First-principles data

Formula	Space group	System	Theory	Remark	Result
a-HfO$_{2}$-coated a-InGa$_{3}$Zn$_{2}$O$_{8}$	-	O atom (bonded to 2 Ga at 1.86 to 1.98 Å and 1 In at 2.22 Å; 2.5 Å from the defect's centre; 2.4 Å into the amorphous InGa3Zn2O8 from the interface) at an O vacancy (charge +2; 2.5 Å into the amorphous InGa3Zn2O8 from the interface) in a stack	PBEsol ΔSCF on HSE06 geometries	atoms' shifts narrowly missed their lab check; one small model of the interface; includes a wider rearrangement of the stack	core-level O 1s binding-energy shift (relative to the mean line inside the amorphous InGa3Zn2O8 without the defect) 0.03 eV; initial-state part of the O 1s shift (relative to the mean line inside the amorphous InGa3Zn2O8 without the defect) 0.18 eV; final-state (screening) part of the O 1s shift (relative to the mean line inside the amorphous InGa3Zn2O8 without the defect) -0.15 eV
silicon vacancy on the silicon-terminated (001) face of LaSi$_{2}$ in the ThSi$_{2}$ structure	-	without reconstruction, thermodynamically most stable termination	GGA-PBEsol	not checked against measurements; its lowest form is 2 × Si vacancy plus Si adatom; this ideal face wouldn't be stable in equilibrium	effective formation energy (against the bulk, stoichiometric crystal at 300 °C) -0.36 eV
Hdmap adsorbed on Ni(111)	-	Hdmap: 1-dimethylamino-2-propanol	rev-vdW-DF2	this method missed its lab check on binding energies	harmonic free energy of adsorption at 10 Pa (200 °C) 0.26 eV; harmonic free energy of adsorption at 10 Pa (300 °C) 0.54 eV; harmonic free energy of adsorption at 10 Pa (400 °C) 0.81 eV
an extra Ga atom in amorphous silicon oxycarbide with 9% C and no H	-	charge +1, mean over cells	HSE06 on r²SCAN geometries	not checked against measurements; the glass is a bond-switching model	barrier to migrate 10 Å from its lowest site 0.45 eV
polar orthorhombic (Pca21) HfO2 with Sn on 6.25% of the cation sites	-	stress-free, one quasi-random Hf30Sn2O64 cell, uniform polarization reversal with the polar and spacer layers swapping roles	r²SCAN+rVV10	-	volume per cation site (at the transition state) 35.11 Å³; calculated band gap (at the transition state) 5.00 eV
Mo	Im$\bar{3}$m	tensile loading in the [211] direction, uniaxial stress state	r²SCAN	-	transverse strain (along [01-1], at 1% tensile strain) -0.3 %; transverse strain (along [01-1], at 2.5% tensile strain) -0.7 %; transverse strain (along [01-1], at 5% tensile strain) -1.5 %; transverse strain (along [01-1], at 7.5% tensile strain) -2.3 %; transverse strain (along [01-1], at 10% tensile strain) -3.2 %; transverse strain (along [01-1], at 12.5% tensile strain) -4.1 %
pseudomorphic copper on palladium (111)	-	-	GGA-PBEsol	the same calculation in r2SCAN+rVV10 missed its lab check on wetting	energy per atom to add monolayer 1 from the unstrained bulk metal (negative if it wets) -0.02 eV; energy per atom to add monolayer 2 from the unstrained bulk metal 0.05 eV; energy per atom to add monolayer 3 from the unstrained bulk metal 0.12 eV; change in surface energy from the first monolayer, against the bulk metal -0.04 J/m²; binding energy per atom of the first monolayer against free atoms (positive if bound) 4.09 eV; energy per atom to bury the first monolayer under the substrate's top layer -0.23 eV
amorphous phase of InGaZnO$_{4}$ (270 K/ps quench)	-	O atom (bonded to 2 In and 1 Ga; 2.98 Å from the defect) at an O vacancy holding two H (charge 0; as two H on metals; the missing O was bonded to 2 In and 1 Ga; nearest metals Ga at 1.8 Å, In at 2.3 Å, Zn at 2.8 Å, In at 2.9 Å and Zn at 3.5 Å)	HSE06 on r²SCAN geometries	such values missed their lab check; a learned potential made the glass; includes a lasting rearrangement of the glass	quadrupole coupling C_Q of ¹⁷O 5.64 MHz
pair of neutral Fe and Se atoms in vacuum	-	lowest electronic state identified	scalar-relativistic r²SCAN	-	energy of the next electron configuration found above the lowest (0.7 Å apart) 0.69 eV; energy of the next electron configuration found above the lowest (0.8 Å apart) 0.23 eV; energy of the next electron configuration found above the lowest (0.9 Å apart) 0.06 eV; energy of the next electron configuration found above the lowest (1 Å apart) 0.88 eV; energy of the next electron configuration found above the lowest (1.1 Å apart) 0.08 eV; energy of the next electron configuration found above the lowest (1.2 Å apart) 0.22 eV
SiO$_{2}$(101) (α-cristobalite, 4.9 single SiOH/nm²)	-	reaction O-[C3H9Si]* + Ru(EtCp)2 → O-Ru(EtCp)* + [C3H9Si]EtCp (Ru(EtCp)2 = bis(ethylcyclopentadienyl)ruthenium) at a full inhibitor layer of (dimethylamino)trimethylsilane (bound by SiMe3(NMe2) + H* → SiC3H9* + C2H7N; 2.5 per nm²), at a gas pressure of 10 Pa, in a 1.63 nm² simulation cell	transition-state theory on ωB97M-V//r²SCAN+rVV10	not checked against measurements; from a constrained structure, not a true saddle; with estimated vibrations	log10 of the rate constant of the reaction from the adsorbed state in s⁻¹ (250 °C) -39.9
FSG (SiOF) with 7 at.% F (modeled as Si$_{36}$F$_{8}$O$_{68}$)	-	reaction Si-F + HBr → Si-Br + HF of one molecule with one Si-F bond, at one 1.57 Å bond picked as typical, with the attacked Si bonded to 1 F and 3 O, and the leaving F to 1 Si, in the product	r²SCAN+rVV10	the glass is a bond-switching model	distance from the attacked Si to the molecule's Br 2.17 Å
perovskite SrZrO3	-	stress-free, space group Pnma, pseudocubic axes a ≤ b ≤ c	r²SCAN+rVV10	-	lattice constant a 4.095 Å; lattice constant b 4.103 Å; lattice constant c 4.103 Å; volume per formula unit 68.93 Å³
Se-substituted ZnO (P63mc, O-site dopant fraction 2.78%, dopant concentration 1.2×10²¹ cm⁻³)	-	periodic dopants in the neutral charge state, lattice vectors of the r2SCAN-relaxed undoped host, spin-orbit effects omitted	LAK on r²SCAN geometries	not checked against measurements	shift on doping of the lowest level into which the valence band edge splits -0.136 eV; spectral weight of the lowest level into which the valence band edge splits 42 %; shift on doping of the second-lowest level into which the valence band edge splits 0.221 eV; spectral weight of the second-lowest level into which the valence band edge splits 50 %
monoclinic HfO2	P21/c	vacancy of O next to a vacancy of O, charge -2, on the O site with 4 Hf at 2.14 to 2.25 Å	r²SCAN	the ground state's spin is unsure; the vacancy's electrons may be shared out unevenly	Bader charge of O (mean over 2 atoms 3.3 Å from the defect's centre) -1.31 e; Bader charge of O (mean over 2 atoms 3.9 Å from the defect's centre, the lower in value of 2 sorts there) -1.37 e; Bader charge of O (mean over 2 atoms 3.9 Å from the defect's centre, the higher in value of 2 sorts there) -1.29 e
monoclinic ZrO$_{2}$	P2$_{1}$/c	rhodium at the zirconium position, total magnetic moment 1 μB for q = -4 and 0 μB for q = -5, metastable configuration at q = -4	HSE	one charge is never the lowest (negative U); it has rearranged away from the named sites; one vibration describes it poorly; such barriers missed their lab check, and real ones can be far lower	classical capture barrier from the configuration-coordinate curves (electron capture at charge -4) 0.13 eV; Marcus capture barrier (electron capture at charge -4) 0.05 eV
amorphous Ga-Zn oxide (Ga:Zn = 1:2)	-	O atom (neighbours Ga at 1.87 Å (which has 3 O), Zn at 1.94 Å (4 O), Zn at 1.95 Å (3 O); 2.6 Å from the defect) at an O vacancy holding one H (charge 0; as H on metal; the missing O was bonded to 2 Ga and 1 Zn; nearest metals Zn at 1.9 Å, Ga at 2.0 Å, Ga at 2.0 Å, Zn at 2.5 Å and Ga at 3.3 Å)	LAK on r²SCAN geometries	not checked against measurements; a learned potential made the glass; it may ionize in a larger cell; this form is never the stable one in HSE06	isotropic ¹⁷O hyperfine coupling -45.6 MHz; principal ¹⁷O hyperfine value (smallest in size) -35.1 MHz; principal ¹⁷O hyperfine value (middle in size) -35.6 MHz; principal ¹⁷O hyperfine value (largest in size) -66.2 MHz